DFT results

LAK run on LiPt (space group P-6m2, No. 187), r2SCAN-relaxed structure finished: ρ₀λ product along a (constant mean free path approximation) = 7.17 ×10⁻¹⁶ Ω m², resistivity–mean free path product for transport along c, constant-λ approximation = 34.8 ×10⁻¹⁶ Ω m², ρ×λ figure of merit (constant mean free path, from the isotropic average of the conductivity tensor) = 9.76 ×10⁻¹⁶ Ω m²